Computed values

Calculations on Ni4Ta3 in I4/mmm, #139 with MACE-MPA-0 (machine-learned potential) yield a wavenumber of the lowest-lying optical phonon at the Brillouin zone centre (negative if imaginary) of 71.73 cm-1. Calculations on Y2CoAg in P4/mmm with DFT (PBEsol) yield a wavenumber of the lowest-lying optical phonon at the Brillouin zone centre (negative if imaginary) of 87.57 cm-1. Calculations on SnCu2Tl2Se4 in Fmm2, #42 with DFT (PBEsol) yield a wavenumber of the lowest-lying optical phonon at the Brillouin zone centre (negative if imaginary) of 23.74 cm-1. Calculations on AlZnAu2La in I-4m2, #119 with DFT (PBEsol) yield a wavenumber of the lowest-lying optical phonon at the Brillouin zone centre (negative if imaginary) of 49.57 cm-1. Calculations on TiCsTe2 in C2/c, #15 with DFT (PBEsol) yield a wavenumber of the lowest-lying optical phonon at the Brillouin zone centre (negative if imaginary) of 29.97 cm-1. Calculations on SrMgBiI in R-3m with SevenNet-0+D3(BJ) (machine-learned potential) yield a wavenumber of the lowest-lying optical phonon at the Brillouin zone centre (negative if imaginary) of 23.99 cm-1. With PET-OMat-S (machine-learned potential), we obtain for BaSr3Zn2 in C2/m a wavenumber of the lowest-lying optical phonon at the Brillouin zone centre (negative if imaginary) of 23.74 cm-1. Calculations on ZnTa2O6 in Imm2 with DFT (PBEsol) yield a wavenumber of the lowest-lying optical phonon at the Brillouin zone centre (negative if imaginary) of 88.36 cm-1. With DFT (PBEsol), we obtain for Co4IrRu in Amm2, #38 a wavenumber of the lowest-lying optical phonon at the Brillouin zone centre (negative if imaginary) of 110.5 cm-1. Calculations on AlFe3Sc2 in P63/mmc, #194 with DFT (PBEsol) yield a wavenumber of the lowest-lying optical phonon at the Brillouin zone centre (negative if imaginary) of 111.3 cm-1. Calculations on In5Ir2 in C2/c, #15 with DFT (PBEsol) yield a wavenumber of the lowest-lying optical phonon at the Brillouin zone centre (negative if imaginary) of 50.46 cm-1. Calculations on Au2RbAsS4 in I222, #23 with GAM yield a wavenumber of the lowest-lying optical phonon at the Brillouin zone centre (negative if imaginary) of 30.48 cm-1. Calculations on BaKSb in P63/mmc, #194 with AM05 yield a wavenumber of the lowest-lying optical phonon at the Brillouin zone centre (negative if imaginary) of 60.90 cm-1. With DFT (PBEsol), we obtain for Zn2OSe in I-42d a wavenumber of the lowest-lying optical phonon at the Brillouin zone centre (negative if imaginary) of 81.04 cm-1. With DFT (PBEsol), we obtain for Ir2WTi3 in P4/mmm, #123 a wavenumber of the lowest-lying optical phonon at the Brillouin zone centre (negative if imaginary) of 90.09 cm-1. With DFT (PBEsol), we obtain for In3P2As in P63mc, #186 a wavenumber of the lowest-lying optical phonon at the Brillouin zone centre (negative if imaginary) of 31.59 cm-1. With rVV10, we obtain for AgGeSeS2 in C2/m a wavenumber of the lowest-lying optical phonon at the Brillouin zone centre (negative if imaginary) of 24.98 cm-1. Calculations on SnCs2Br4I2 in I4/mmm, #139 with PET-OMat-S+D3(BJ) (machine-learned potential) yield a wavenumber of the lowest-lying optical phonon at the Brillouin zone centre (negative if imaginary) of 17.12 cm-1. Calculations on Ga4Cu2NiSr in R-3m, #166 with SevenNet-0 (machine-learned potential) yield a wavenumber of the lowest-lying optical phonon at the Brillouin zone centre (negative if imaginary) of 35.04 cm-1. With PET-MAD-S 1.6 (machine-learned potential), we obtain for Pd5ZrCa4 in P4/mmm, #123 a wavenumber of the lowest-lying optical phonon at the Brillouin zone centre (negative if imaginary) of 34.82 cm-1. Calculations on Ti5O2 in C2/c, #15 with MACE-MPA-0 (machine-learned potential) yield a wavenumber of the lowest-lying optical phonon at the Brillouin zone centre (negative if imaginary) of 85.87 cm-1. Calculations on SnMn2S6 in C2/m, #12 with rVV10 yield a wavenumber of the lowest-lying optical phonon at the Brillouin zone centre (negative if imaginary) of 75.12 cm-1. With DFT (PBEsol), we obtain for Mo3VTa2 in P4/mmm, #123 a wavenumber of the lowest-lying optical phonon at the Brillouin zone centre (negative if imaginary) of 68.50 cm-1. Calculations on Hf4AuGeN2 in P-6m2 with DFT (PBEsol) yield a wavenumber of the lowest-lying optical phonon at the Brillouin zone centre (negative if imaginary) of 53.41 cm-1.